Simulation summary

* AgTaS2 (space group P63mc): r²SCAN+rVV10 shear modulus 42 GPa, Young's modulus 113 GPa
* BiTlSe₂ (space group R-3m, no. 166): r²SCAN formation energy per atom -0.5 eV atom⁻¹
* InAg₅Mg₄ (space group P4/mmm, no. 123): isotropic Eliashberg theory in r²SCAN isotropic Migdal–Eliashberg critical temperature 0.0 K
* SnBe₂SiAs₄ (space group I-4, no. 82): Boltzmann equation in r²SCAN wave-like tunneling fraction of the lattice thermal conductivity at 300 K from the Boltzmann transport equation with r2SCAN 0.13 %, lattice thermal conductivity anisotropy ratio κ_max/κ_min at 300 K (BTE, r2SCAN) 1.23, κ_lat along the lowest-conductivity axis (T = 300 K, BTE, r²SCAN) 30.08 W/(m·K), mean relative phonon linewidth at 300 K (r2SCAN) 0.3 %, average lattice thermal conductivity at 300 K (r2SCAN) 34.74 W/(m·K)
* Pd₃Mg₂Sb₄ (space group I4/mmm, no. 139): r²SCAN formation energy per atom -0.3 eV atom⁻¹
* AgPd₂ (space group Immm, no. 71): r²SCAN atomic volume 16 Å^3/atom
* La5Sn3 (space group P63/mcm): r²SCAN+rVV10 theoretical Eg 0.0 eV
* Al₁₂Mg₁₆Tm (space group I-43m, no. 217): r²SCAN atomic volume 20 Å^3/atom
* Ga₃SiCN₃ (space group P3m1, no. 156): r²SCAN magnetization M 0.0 Bohr magnetons per atom
* Ir₂BrCl₅ (space group Cm, no. 8), (010) facet: r²SCAN specific surface energy 0.7 J m-2
* wolframite TaInO₄, (11-1) facet: r²SCAN+rVV10 specific surface energy 1.3 J m-2
* Ba₃GeO₅ (space group I4/mcm, no. 140), (301) facet: r²SCAN (remark: perhaps lowered by a distortion) specific surface energy 0.9 J m-2
* InBaO₃ (space group Pm-3m, no. 221): r²SCAN, with independent particles Im(ñ) of the film at 248 nm 0.16, thin-film refractive index (n) at λ = 248 nm 1.93
* Zr₈C₃O₂ (space group R-3m, no. 166), (0001) facet: r²SCAN workfunction 4.3 eV
* chalcopyrite SnBeAs₂ (space group I-42d, no. 122): r²SCAN calculated density 5.17 g cm⁻³, formation energy ΔEcp relative to the most competing phases -73 meV atom⁻¹, cohesive energy per atom 3.43 eV atom⁻¹
* Mn2SnS4 (space group Pnma): Boltzmann equation in r²SCAN wave-like tunneling fraction of the lattice thermal conductivity at 300 K from the Boltzmann transport equation with r2SCAN 21.76 %, r2SCAN Boltzmann-equation mean phonon linewidth relative to frequency at 300 K 4.76 %
* W₂TeS₃ (space group P3m1, no. 156): vdW-DF-cx atomic volume 19 Å^3/atom
* stannite InZn₂CuS₄ (space group I-42m, no. 121), element: S, hole: whole: r²SCAN, with a whole hole first inflection point of the S K-edge with a full core hole 2471.2 eV, full-core-hole first-peak position in S 1s XAS 2473.6 eV, full-core-hole (FCH) S 1s photoabsorption cross section at the lowest-energy peak 0.143 Mb, S K-edge XAS energy at maximum intensity, E_max (FCH) 2473.6 eV
* Cr₂Sb₂O₁₁ (space group R-3m, no. 166): r²SCAN+U magnetization M 0.0 Bohr magnetons per atom
* LaTeF (space group P6₃/mmc, no. 194), (10-10) facet: r²SCAN specific surface energy 0.5 J m-2
* V₂SrO₅ (space group Pmmn, no. 59), temperature: 300, mass of: Sr, mass: 24.3: Boltzmann equation in r²SCAN+U, with Sr's mass set to 24.3 mean phonon Γ/ω at 300 K (r2SCAN+U BTE, atomic mass of one species altered) 1.33 %, relative coherence contribution to the lattice thermal conductivity at 300 K (BTE, r2SCAN+U, mass of one element modified) 3.51 %, τ_4ph⁻¹/τ_tot⁻¹ of heat-carrying modes (300 K, BTE, r²SCAN+U, modified mass for one element) 5.3 %, mean free path above which phonons carry half of the heat at 300 K (Boltzmann transport equation, r²SCAN+U, altered mass for one element) 26.8 nm
* InPtSr (space group Pnma, no. 62): r²SCAN+rVV10 shear modulus 29 GPa, Young's modulus 78 GPa
* SnInLi₅ (space group R3m, no. 160): Meep, on r²SCAN+rVV10 dense-line contrast of the mask 94.5 %, mask ΔBF between two pitches 19.1 nm
* Al₁₀ZnO₁₆ (space group R3m, no. 160): r²SCAN formation energy per atom -3.2 eV atom⁻¹